First-principles data

Q: What does ωB97M-V//ωB97X-D3(BJ) give for the gas-phase dissociation Hf(NMe2)3(NSi2H6)⁺ (rearranged) → Hf(NMe2)2(NSi2H6)⁺ (rearranged) + NMe2 (remark: not checked against measurements)?
A: The fragmentation energy at 0 K is 2.02 eV.

Task: estimate the ωB97M-V//ωB97X-D3(BJ) result for the gas-phase dissociation Se(NH2)(OtBu)⁻ → Se(NH2) + OtBu⁻ (remark: not checked against measurements).
Answer: fragmentation energy at 0 K 0.71 eV

Q: What does ωB97M-V//ωB97X-D3(BJ) give for the gas-phase dissociation TeH(OtBu)⁺ → TeH + OtBu⁺ (rearranged) (remark: not checked against measurements; the ion is at best metastable)?
A: The fragmentation energy at 0 K is -0.12 eV.

Task: estimate the ωB97M-V//ωB97X-D3(BJ) result for the gas-phase dissociation MnCp(CO)2(NCMe)⁻ (in loosely held pieces) → Mn(CO)2(NCMe) + Cp⁻ (NCMe: acetonitrile) (remark: not checked against measurements; the double hybrid and the other functionals disagree; the ion may have a lower form; spin-contaminated).
Answer: fragmentation energy at 0 K 2.66 eV

Q: What does ωB97M-V//ωB97X-D3(BJ) give for the gas-phase dissociation V(vinyl)4⁺ (rearranged) → V(vinyl)3⁺ (rearranged) + C2H3 (remark: not checked against measurements)?
A: The fragmentation energy at 0 K is 4.03 eV.

Task: estimate the ωB97M-V//ωB97X-D3(BJ) result for the gas-phase dissociation Se(OH)(OtBu)⁻ → Se(OH) + OtBu⁻ (remark: not checked against measurements).
Answer: fragmentation energy at 0 K 1.39 eV

Task: estimate the ωB97M-V//ωB97X-D3(BJ) result for the gas-phase dissociation Zr(OMe)3(OSiMe3)⁻ → Zr(OMe)2(OSiMe3) + OCH3⁻ (remark: not checked against measurements; the ion is at best metastable).
Answer: fragmentation energy at 0 K 3.02 eV

Q: What does ωB97M-V//ωB97X-D3(BJ) give for the gas-phase dissociation VCl3(OtBu)⁺ → VCl3 + OtBu⁺ (rearranged) (remark: not checked against measurements)?
A: The fragmentation energy at 0 K is 0.61 eV.

Q: What does ωB97M-V//ωB97X-D3(BJ) give for the dissociation of Fe(C6H6)(C4H6)⁺ into Fe(C4H6) and C6H6⁺ in the gas phase (ligand: butadiene) (remark: not checked against measurements; the double hybrid and the other functionals disagree)?
A: The fragmentation energy at 0 K is 5.06 eV.

Task: estimate the ωB97M-V//ωB97X-D3(BJ) result for the gas-phase dissociation Ru(vtms)(CO)3⁻ (rearranged) → Ru(CO)3⁻ + SiMe3(vinyl) (vtms: vinyltrimethylsilane) (remark: not checked against measurements).
Answer: fragmentation energy at 0 K 1.73 eV

Q: What does ωB97M-V//ωB97X-D3(BJ) give for the gas-phase dissociation IrCp(NCMe)⁻ → Ir(NCMe)⁻ (rearranged) + Cp (NCMe: acetonitrile) (remark: not checked against measurements; the ion may have a lower form; a ground state's spin is unsure)?
A: The fragmentation energy at 0 K is 4.29 eV.

Q: What does ωB97M-V//ωB97X-D3(BJ) give for the gas-phase dissociation TiCl3(hmds)⁻ → TiCl2(hmds) + Cl⁻ (hmds: bis(trimethylsilyl)amido) (remark: not checked against measurements)?
A: The fragmentation energy at 0 K is 2.78 eV.